DFT results

[PBEsol at r2SCAN's lattice] α-quartz SiO2 (space group No. 154), B_Si–V_O, charge 0, C1 symmetry, local vibrational mode: the 2nd highest of 4 (remark: its lab check passed, but had no case like this): harmonic wavenumber = 1325 cm-1
[r2SCAN+rVV10] H–Si(100)(2×1) with one Si–H bond per dimer atom, band of the twist of CH2 bonded to C and Si (mixed with the rock of CH3 bonded to C; the lower in wavenumber of 2 such; one mode per cell) at the reacting site after the step Si-H* + Si(nPr)(OMe)3 → Si-Si(nPr)(OMe)2* + MeOH, cell area 1.2 nm² (remark: the product may have lower forms): harmonic wavenumber = 993 cm-1, harmonic wavenumber with D in place of H = 732 cm-1
[rev-vdW-DF2] β-Si3N4(0001) with NH2 and NH coverages of 6.0 and 6.0 nm⁻², band of the Si-C stretch of CH3 bonded to Si (mixed with the skeletal bend at Si bonded to C and three N; the higher in wavenumber of 2 such; one mode per cell) at the reacting site after the step N-H* + SiMe2(NMe2)2 → N-SiMe(NMe2)2* + CH4, cell area 1.5 nm² (remark: such values missed their lab check in r2SCAN+rVV10; the product may have lower forms): harmonic wavenumber = 735 cm-1
[GGA-PBEsol] adsorbate-free (-111) face of monoclinic-phase HfO2, band of the antisymmetric deformation of CH3 bonded to N (mixed with the umbrella of CH3 bonded to N; the higher in wavenumber of 2 such; 2 modes per cell) at the reacting site after the step SiMe3(NMe2) → SiMe3* + NMe2*, cell area 1.3 nm² (remark: such values missed their lab check in r2SCAN+rVV10; the product may have lower forms): harmonic wavenumber (intensity-weighted mean) = 1463 cm-1